Simulation summary

Formula & Symmetry & System & Method & Remark & Result \\
\hline
ordered Hf0.5Zr0.5Ge & Pm, monoclinic & - & PET-OMAD-S (machine-learned potential) & - & volume 18.1 Å³/atom \\
Ga7AlN5As3 & P3m1, trigonal & -1.5% biaxial strain in the (0001) plane & HSEsol & - & volume 14.4 Å³/atom \\
ZrSn2Se6 & C2/m, monoclinic & - & BEEF-vdW & doubtful: it relaxed to a cell whose proportions differ from the given one's by over 8% & volume 29.5 Å³/atom \\
W2CuCS2 & P3m1, trigonal & - & r2SCAN & - & calculated band gap 0.00 eV \\
Y2CoPtB & P4/mmm & +3% biaxial strain in the (110) plane & r2SCAN & - & volume 19.0 Å³/atom \\
Sr2TiSnO6 & I4/m, tetragonal & - & HSE06 & doubtful: the cell and its end members may not have kept one structure & energy of mixing from SrTiO3 and SrSnO3 in the I4/mcm structure 4.826 meV/atom \\
SrReF6 & R-3 & - & HSE06 & - & volume 20.8 Å³/atom \\
HfRuTi2N2 & Pm, monoclinic & - & r²SCAN+SOC & - & volume 12.6 Å³/atom \\